[HSE06 hybrid DFT] hexagonal La2O3 (space group P-3m1), Ni on La's site, charge -2, spin 1/2, about C1 symmetry, nucleus: La with 7 O at 2.37 to 2.75 Å, 4.63 Å from the atom with the most spin (remark: hardly checked against measurements for such a metal; the isotropic part lacks core polarization): isotropic hyperfine constant a_iso of ¹³⁹La = 13.2 MHz, anisotropic ¹³⁹La hyperfine coupling constant b (A∥ = a + 2b) = 1.89 MHz
[HSE06 hybrid DFT] ordered Hf0.5Zr0.5O2 (space group Pc, monoclinic), lanthanum–titanium complex (LaZr–TiHf), polar orthorhombic phase, Hf and Zr in alternate (001) planes, charge -2, spin 1/2, about C1 symmetry, nucleus: La with 8 O at 2.21 to 2.83 Å, part of the defect, 3.58 Å from the atom with the most spin (remark: hardly checked against measurements for such a metal; the isotropic part lacks core polarization): isotropic hyperfine constant a_iso of ¹³⁹La = -3.09 MHz, anisotropic ¹³⁹La hyperfine coupling constant b (A∥ = a + 2b) = 0.25 MHz